r2SCAN+rVV10 gives K3Mn5Al2TiO16 in P1 a bulk modulus K of 78 GPa. r2SCAN meta-GGA gives nickel palladium indium selenide (Ni2Pd9InSe2) in P4/mmm, #123 a bulk modulus K of 143 GPa.